First-principles data

| compound | system | functional | remark | C_Q (e²qQ/h) of ¹⁷O [MHz] |
|---|---|---|---|---|
| amorphous InGaZnO4 of low density (5.24 g/cm³) | O atom (bonded to 2 In, 1 Ga and 1 Zn; 3.63 Å from the defect) at an O vacancy holding one H (charge -1; as H on metal; the missing O was bonded to 1 In, 1 Ga and 1 Zn; nearest metals In at 1.5 Å, Ga at 1.7 Å, Zn at 1.9 Å, Zn at 3.4 Å and Zn at 3.4 Å) | HSE06 on r2SCAN geometries | such values missed their lab check; a learned potential made the glass; metals trap two of the electrons, and in HSE06 such forms are almost never as stable as charge +1 | 2.89 |